Simulation summary

| Compound | Space group | Functional | K_0 [GPa] |
|---|---|---|---|
| monoclinic BiSbSeTe2 | Pm, #6 | PET-OMat-S+D3(BJ) (machine-learned potential) | 34 |